| crystal | symmetry | case | method | result |
|---|---|---|---|---|
| Zr5TaN6 (zirconium tantalum nitride) | C2/m, #12 | (131) surface plane | r2SCAN meta-GGA | work function 2.30 eV |
| Ca2CdP2 (calcium cadmium phosphide) | Cmc2_1, #36 | - | r2SCAN+rVV10 | density 3.61 g/cm³; energy above competing phases -46 meV/atom; cohesive energy 3.66 eV/atom |